DFT results

crystal, space group, theory, result
Mg2Mn3O8, C2/m, r2SCAN+U, average self-force constant of Mg 133 N/m; average self-force constant of Mn 495 N/m; average self-force constant of O 246 N/m
Zr2NiAs2, P63/mmc, r2SCAN meta-GGA, average self-force constant of Zr 139 N/m; average self-force constant of Ni 166 N/m; average self-force constant of As 205 N/m
O3TiV, R3c, r2SCAN+U, average self-force constant of Ti 284 N/m; average self-force constant of V 250 N/m; average self-force constant of O 195 N/m
Li3Sc3Se8Zr, R-3m, r2SCAN meta-GGA, average self-force constant of Li 16 N/m; average self-force constant of Sc 115 N/m; average self-force constant of Zr 143 N/m; average self-force constant of Se 100 N/m
LaMg2N4Ta, Pmn2_1, r2SCAN meta-GGA, average self-force constant of La 188 N/m; average self-force constant of Mg 151 N/m; average self-force constant of Ta 633 N/m; average self-force constant of N 234 N/m
Al4C5Zr2, R-3m, r2SCAN meta-GGA, average self-force constant of Zr 246 N/m; average self-force constant of Al 247 N/m; average self-force constant of C 256 N/m
Ag2Cs2Se4Th, C2/m, r2SCAN+rVV10, average self-force constant of Cs 32 N/m; average self-force constant of Ag 47 N/m; average self-force constant of Th 153 N/m; average self-force constant of Se 86 N/m
GaMnSe3, Pnma, r2SCAN meta-GGA, average self-force constant of Mn 106 N/m; average self-force constant of Ga 150 N/m; average self-force constant of Se 106 N/m
beta-ITe, -, r2SCAN+rVV10, average self-force constant of Te 87 N/m; average self-force constant of I 46 N/m
IORb3, P6_3/mmc, r2SCAN+rVV10, average self-force constant of Rb 32 N/m; average self-force constant of O 61 N/m; average self-force constant of I 19 N/m
Cl6CoCs2K, Immm, r2SCAN+U+rVV10, average self-force constant of Cs 18 N/m; average self-force constant of K 57 N/m; average self-force constant of Co 144 N/m; average self-force constant of Cl 58 N/m
Sr4FeNbO8, Cmmm, r2SCAN+U, average self-force constant of Sr 108 N/m; average self-force constant of Fe 255 N/m; average self-force constant of Nb 500 N/m; average self-force constant of O 162 N/m
Li2O6PaW, P-1, r2SCAN meta-GGA, average self-force constant of Li 58 N/m; average self-force constant of Pa 374 N/m; average self-force constant of W 476 N/m; average self-force constant of O 159 N/m
BiIO4, Pca2_1, r2SCAN+rVV10, average self-force constant of Bi 164 N/m; average self-force constant of I 562 N/m; average self-force constant of O 176 N/m
Ba2La2Se5, Cmce, r2SCAN+rVV10, average self-force constant of Ba 73 N/m; average self-force constant of La 100 N/m; average self-force constant of Se 78 N/m
AlCOSc, R-3m, r2SCAN meta-GGA, average self-force constant of Sc 210 N/m; average self-force constant of Al 280 N/m; average self-force constant of C 257 N/m; average self-force constant of O 207 N/m